{"compound": "Sc2ZrTaOs4", "space_group": "P4/mmm", "method": "DFT (r2SCAN)", "bulk modulus K [GPa]": 224}
{"compound": "CaNb2O4", "space_group": "Pnma", "method": "DFT (r2SCAN)", "bulk modulus K [GPa]": 181}
{"compound": "CuRhTe4", "space_group": "P2/m", "method": "r2SCAN+D4", "bulk modulus K [GPa]": 40}
{"compound": "Na3CrGe12Te16", "space_group": "R3m", "method": "DFT (r2SCAN)", "bulk modulus K [GPa]": 27}